compound  symmetry  method  remark  mixing energy relative to WS2 and WTe2 in the R3m structure [meV atom⁻¹]
W3Te2S4  P1  rev-vdW-DF2  doubtful: it includes the strain energy of another functional's geometry  10.81